DFT results

Compound  System  Theory  Remark  Result
hcp Ru Σ7 (21-30)[0001] symmetrical tilt grain boundary with Ag impurity  one solute atom per 0.61 nm²  r²SCAN  not checked against measurements; the host has moments that may be an artifact  free-surface segregation energy from a substitutional site in bulk Ru (negative if bound) (solute left where the cleavage finds it) -2.00 eV
low-density a-InGaZnO4 model with ρ = 5.53 g·cm⁻³  O atom (bonded to 2 In and 1 Zn; 3.54 Å from the defect) at an O vacancy (charge 0; the missing O was bonded to 1 Ga and 3 Zn; nearest metals Zn at 1.7 Å, Ga at 1.8 Å, Zn at 2.2 Å, Zn at 3.3 Å and Zn at 3.5 Å)  HSE06 on r²SCAN geometries  such values missed their lab check; a learned potential made the glass  quadrupole coupling C_Q of ¹⁷O 5.10 MHz